Computed values

| Crystal | Case | Functional | Theoretical energy gap between occupied and unoccupied states [eV] |
|---|---|---|---|
| GeBiSbSe$_4$ | isolated sheet | DFT (r2SCAN) | 0.166 |